Calculated properties

Calculations on Zn_6 on clean Si(100)-p(2×2) with buckled dimers (adsorption only, no surface reaction) with HSE06+D3(BJ)//r²SCAN+rVV10 (remark: the same calculation in r2SCAN+rVV10 missed its lab check) yield a total energy difference, heaped or upright configuration minus flat-lying configuration of 1.05 eV. With r²SCAN with HSE06 band edges, we obtain for Fe on Ta's site in B-Ta2O5 [C2/c] (remark: a charge may not be stable; such peaks were too low in GaN; this method missed its lab check on levels) a vertical emission energy for radiative electron capture by the -1 state of 1.86 eV. With HSE06-D3(BJ)//r²SCAN+rVV10, we obtain for the reaction O-H* + O-SiHMe(OEt)* → (O)2SiHMe* + EtOH (later ligand exchange; following O-H* + SiHMe(OEt)2 → O-SiHMe(OEt)* + EtOH; the grafted Si is bonded to one O of the surface) on amorphous SiO2 with a surface OH density of 4.1 nm⁻² (computational cell spanning 1.45 nm^2) (remark: not checked against measurements; one patch of a glass that a learned potential made; the reference surface relaxed to a lower form) a ΔE_rxn (to separated products) of 0.87 eV, a reaction energy to the adsorbed products, before desorption of 0.48 eV and an energy required to desorb the gaseous product of 0.39 eV. Calculations on a Fe substitutional on B (Fe_{B}) in cubic BN [F-43m] (total magnetic moment 0 μB for q = +1 and 1 μB for q = 0, metastable configuration at q = 0) with r2SCAN meta-GGA (remark: such values missed their lab check) yield a reorganisation energy λ for q = +1, starting at the q = 0 equilibrium geometry of 0.52 eV, a S (q = +1, from the q = 0 geometry) of 6.4, an effective vibrational quantum ħΩ at charge +1 along the generalized coordinate Q between charge states +1 and 0 of 67 meV, a reorganisation energy λ for q = 0, starting at the q = +1 equilibrium geometry of 0.53 eV, a S (q = 0, from the q = +1 geometry) of 6.4 and an effective vibrational quantum ħΩ at charge 0 along the generalized coordinate Q between charge states +1 and 0 of 70 meV. Calculations on a C atom (in CO; bonded to O, and to Pt of the surface) of the adsorbed product of the step Ru(dmbd)(CO)3 → Ru(dmbd)(CO)2* + CO* (dmbd = 2,3-dimethylbutadiene) on 0.25 ML O(fcc)/Pt(111)-(2×2) (adsorbed at an areal density of 0.94/nm²) with r²SCAN ΔSCF on r²SCAN+rVV10 geometries (remark: its lab check passed, but had no case like this; the program warned about the relaxation's electronic state; the product may have lower forms) yield an E_B(C 1s) (E_F = 0, calibrated to one experimental line) of 286.68 eV. Calculations on cubic V [Im-3m] (tensile axis ∥ [111], all other σ_ij = 0) with r2SCAN meta-GGA yield a σ_true (tension, ε = 7.5%) of 3.75 GPa, a σ_true (tension, ε = 10%) of 5.62 GPa, a σ_true (tension, ε = 12.5%) of 9.01 GPa, a σ_true (tension, ε = 15%) of 12.7 GPa, a σ_true (tension, ε = 17.5%) of 16.3 GPa and a σ_true (tension, ε = 20%) of 19.8 GPa. With rev-vdW-DF2, we obtain for SiI2N(CH3)2 adsorbed on Si-terminated ZrSi2(021) (axes c < a < b) (remark: some starts fell apart, so it may be short-lived) a sum of net atomic Bader charges over the adsorbate of -0.71 e, a ΔWF on adsorption, 0.92 nm² per adsorbate of -0.82 eV and an ω_max of the adsorbate (harmonic) of 3018 1/cm. With HSE06 hybrid DFT, we obtain for an Au substitutional on Ga (Au_{Ga}) in GaN (charge +1, spin 3/2, about C3v symmetry, nucleus: N with 4 Ga at 1.93 to 1.96 Å, 4.93 Å from the atom with the most spin, mean of 6 alike) an atomic p spin population ρ_p (PAW sphere) of 0.020 electrons. With binary-encounter-Bethe (BEB) theory on G0W0 levels//ωB97X-D3(BJ), we obtain for gaseous SiHBr (name: bromosilylene) (remark: not checked against measurements) an electron-impact ionization rate constant (Maxwellian EEDF, T_e = 2 eV) of 3.9e-16 m³/s, an electron-impact ionization rate constant (Maxwellian EEDF, T_e = 3 eV) of 2.9e-15 m³/s, an electron-impact ionization rate constant (Maxwellian EEDF, T_e = 5 eV) of 1.7e-14 m³/s and an electron-impact ionization rate constant (Maxwellian EEDF, T_e = 10 eV) of 7.5e-14 m³/s. Calculations on a single H₂O (molecular or dissociated into 2 OH) in a-GaZnO (Ga:Zn = 5:1) (at a site beside a void where it rests at charge 0 as a whole molecule, with O bonded to Ga at 1.96 Å, Fermi level at the conduction band minimum, against water vapour) with DD-PBE0 (remark: a learned potential made the glass; not checked against measurements, and a related check on crystals missed; without dispersion; one site in one model) yield an E_f (q = 0) of -1.19 eV. With r²SCAN+rVV10, we obtain for the band of the antisymmetric C-H stretch of CH3 bonded to Mo and Si (2 modes per cell) at the reacting site before the step F* + SiMe3* → SiMe3F (earlier: SiMe3F dissociates at its bond to F) on bare Mo(110) (1.1 nm² cell) a mean bond length ⟨r⟩ of the stretching bonds of 1.094 Å and a longitudinal interatomic force constant (Cartesian IFC) of the bond of 30.3 eV/Å². Calculations on the [WO2(C2H2O3)(OH)2]²⁻ anion in water (distorted octahedral, singlet, ligand bound by 1 alcohol O and 1 carboxyl O; ligand, in any protonation state: glycolate) with ωB97M-V/SMD//B3LYP-D4 with no outer waters yield a Wiberg bond order from W to the ligand's alcohol O of 0.57, a Wiberg index of the tungsten–carboxyl oxygen bond of 0.25, a W–O(oxo) WBI of 1.54 and a Wiberg bond order of the W–hydroxide bond of 0.65. Calculations on an O atom (bonded to 3 In; 2.74 Å from the defect) at an O vacancy holding two H (charge 0; as two H on metals; the missing O was bonded to 2 In and 2 Ga; nearest metals Ga at 1.6 Å, Ga at 1.9 Å, In at 2.9 Å, In at 3.4 Å and In at 3.5 Å) in amorphous In-Ga-Zn oxide (In:Ga:Zn = 3:2:1) with r2SCAN meta-GGA (remark: such values missed their lab check; a learned potential made the glass; includes a lasting rearrangement of the glass) yield a ¹⁷O quadrupole coupling constant (C_Q) of 6.20 MHz and an asymmetry parameter η of the electric field gradient tensor of 0.15. With ωB97M-V//ωB97X-D3(BJ), we obtain for gaseous YCl3(PMe3) (name: trichloro(trimethylphosphine)yttrium) an Y(4d) character of the attached electron's orbital at the anion's equilibrium geometry of 41 %, an Y(5s) character of the attached electron's orbital at the anion's equilibrium geometry of 26 %, an added-electron orbital character not attributable to occupied free-atom shells (geometry-optimized anion) of 21 % and a r_rms of the extra electron's orbital in the relaxed anion of 2.3 Å. With harmonic transition-state theory on rev-vdW-DF2, we obtain for Ti(CH3)Cl3* → Ti(CH3)Cl2* + Cl* over Al-terminated Al3Ti(110) in the presence of 3.6 CH3CH(CH2)CH3 per nm² (periodic surface cell of 1.4 square nanometres) (remark: this method missed its lab check on clean surfaces' barriers; the barrier may be too high, as the path starts above the reactants' lowest state; DFT didn't follow the whole path; may be too fast, as any rise to the separated fragments isn't counted) a log10(k_f/s⁻¹) at 200 °C of 0.5, a log10(k_f/s⁻¹) at 300 °C of 2.4, a log10(k_f/s⁻¹) at 400 °C of 3.8 and a log10(reaction probability per collision from the gas) at 300 °C, site blocking by the layer ignored of -9.4. Calculations on gaseous MoH2Cl2 (name: dichlorodihydridomolybdenum) with G0W0@ωB97X-D3(BJ)//ωB97X-D3(BJ) (remark: not checked against measurements) yield a binding energy of occupied level 1 counted down from the HOMO, degenerate levels counted once of 9.2 eV, a binding energy of occupied level 2 counted down from the HOMO, degenerate levels counted once of 9.7 eV, a binding energy of occupied level 3 counted down from the HOMO, degenerate levels counted once of 12.1 eV, a binding energy of occupied level 4 counted down from the HOMO, degenerate levels counted once of 12.2 eV, a binding energy of occupied level 5 counted down from the HOMO, degenerate levels counted once of 12.3 eV and a binding energy of occupied level 6 counted down from the HOMO, degenerate levels counted once of 12.4 eV.